Computed values

formula, symmetry, system, functional, remark, E_surf [J/m²]
Cs5CuBi2, R-3m, "(10-10) surface, 9.3 Å film", GGA-PBEsol, -, 0.26
ZnTiO₃ (zinc metatitanate), "Cmc2₁, #36", "(010) facet, 13.7 Å film", r2SCAN+rVV10, -, 0.83
MnRh2Sb, I4/mmm, "(100) surface, 4.1 Å film", HSE06, doubtful: it includes the strain energy of another functional's geometry, 1.39
Ru₅Pt, "P-6m2, #187", "(11-20) facet, 6.8 Å film", GGA-PBEsol, -, 3.50
Cu2Al, I41/amd, "(001) surface, 11.1 Å film", HSE06, doubtful: it includes the strain energy of another functional's geometry, 1.44
eta-AuSn₄, "Ccce, #68", "(001) facet, 6.5 Å film", optB88-vdW, doubtful: it includes the strain energy of another functional's geometry, 0.53
Nb₃Al₂, "P4/mbm, #127", "(100) facet, 10.4 Å film", PET-MAD-S 1.6 (machine-learned potential), -, 2.61
Ru4AuAl5, P4/mmm, "(101) surface, 8.9 Å film", GGA-PBEsol, -, 2.59
Hg₂Zn₃S₄Se, "I-4m2, #119", "(100) facet, 7.9 Å film", PET-OMat-S (machine-learned potential), -, 0.26
Zr₂In, "P6₃/mmc, #194", "(10-10) facet, 8.7 Å film", optB88-vdW, -, 1.77
monazite-type lead selenate, -, "(001) facet, 3.5 Å film", r2SCAN+rVV10, -, 0.42
Zr₂MoB₆, "P6/mmm, #191", "(10-10) facet, 13.9 Å film", HSE06, doubtful: it includes the strain energy of another functional's geometry, 2.89
Pt3Au, P4/mmm, "(110) surface, 3.9 Å film", EAM (force field), -, 1.22
Ir₃Rh₅, "P4/mmm, #123", "(110) facet, 5.7 Å film", MACE-MPA-0 (machine-learned potential), -, 2.54
VMo₂, "C2/m, #12", "(001) facet, 17.4 Å film", HSE06, doubtful: it includes the strain energy of another functional's geometry, 3.17
Ca₂BiSb, "R3m, #160", "(11-20) facet, 4.9 Å film", GGA-PBEsol, -, 0.66
TiPt, P4/mmm, "(110) surface, 9.8 Å film", HSE06, doubtful: it includes the strain energy of another functional's geometry, 2.34
LuScO₃ (lutetium scandate), "Pnma, #62", "(100) facet, 8.4 Å film", HSE06, -, 1.42
Sb₂Se₃ (antimony selenide), "P2₁/m, #11", "(010) facet, 6.0 Å film", HSE06, -, 0.28
Y₅Ir₄In, "P4/mmm, #123", "(110) facet, 7.1 Å film", GGA-PBEsol, -, 1.34
pyrite-type magnesium ditelluride, -, "(110) facet, 7.4 Å film", GGA-PBEsol, -, 0.52
LaZnAl, "Pnma, #62", "(001) facet, 11.2 Å film", r2SCAN+SOC, doubtful: it includes the strain energy of another functional's geometry, 1.41
IrSiTe, "P2₁/c, #14", "(100) facet, 11.5 Å film", GGA-PBEsol, -, 0.96
BaAg₂Sb₂, "P4/nmm, #129", "(110) facet, 9.5 Å film", PBEsol+D3(BJ), doubtful: it includes the strain energy of another functional's geometry, 1.06